Pd5Mn in #65 by DFT-LDA → magnetization M 0.8 μB per atom
Co7Ag in Fm-3m, on the lattice of Co7Cu by HSE06 hybrid DFT → magnetization M 1.8 μB per atom
Ti4SiGe3 in Cm, on the lattice of Sn4SiGe3 by HISS → magnetization M 0.5 μB per atom
CrRh4 in #87, +0.5% [100] uniaxial strain by r2SCAN meta-GGA → magnetization M 0.3 μB per atom
Cu2NiZrO4 in #10 by HSE06 hybrid DFT → magnetization M 0.2 μB per atom
Ni2Ag3 in #166, constrained to the Pt2Ag3 lattice by r2SCAN+rVV10 → magnetization M 0.3 μB per atom
Co8Al3C in #89 by r2SCAN meta-GGA → magnetization M 0.9 μB per atom
CeCuOSe in #129 by BEEF-vdW → magnetization M 0.2 μB per atom
Fe3PbSn2 in #191 by rev-vdW-DF2 (remark: not the ground state) → magnetization M 0.9 μB per atom
AlB2-type manganese diboride, -0.75% [1-100] uniaxial strain by DFT (PBEsol) → magnetization M 0.0 μB per atom [experiment: unstrained MnB2 (AlB2 type, P6/mmm): saturation moment per atom = 0.0633 μB]
VFeSb in #194, ε = +3% along [1-100], all other strain components zero by DFT (PBEsol) (remark: doubtful) → magnetization M 0.2 μB per atom
MnCo2Ga3 in P4/mmm by r2SCAN meta-GGA → magnetization M 0.4 μB per atom
cubic perovskite RbVF3 by DFT (PBEsol) → magnetization M 0.0 μB per atom
SrCoF6 in #166 by r2SCAN+rVV10 → magnetization M 0.6 μB per atom
Zr2VW in #166 by LDA (VWN) → magnetization M 0.0 μB per atom
V2MoWO10 in #81 by DFT-LDA (remark: not the ground state) → magnetization M 0.1 μB per atom
Na2Rh in #225 by optB88-vdW → magnetization M 0.2 μB per atom
1T-manganese diselenide, +1.5% equibiaxial strain in (0001) by HSE06 hybrid DFT → magnetization M 1.0 μB per atom [experiment: MnSe2 (P-3m1): saturation moment per atom = 1.3 μB (monolayer, film, approximate, MBE-grown on GaSe-seeded GaAs)]
CdCuO2 in #122 by DFT (PBEsol) → magnetization M 0.2 μB per atom
VAuAl in #63 by r2SCAN+D3(BJ)-ATM → magnetization M 0.9 μB per atom
Heusler FeCo2Ga, +1.6% equibiaxial strain in (001) by DFT-LDA → magnetization M 1.3 μB per atom [experiment: unstrained FeCo2Ga (Fm-3m): saturation moment per atom = 1.29 μB (at 4.2 or 5 K)]
Co2NiZnN in #123 by r2SCAN+SOC → magnetization M 0.6 μB per atom
Rb2V2Br5Cl in #38 by r2SCAN+rVV10 (remark: not the ground state) → magnetization M 0.6 μB per atom
VPbO2 in #166 by r2SCAN+SOC → magnetization M 0.5 μB per atom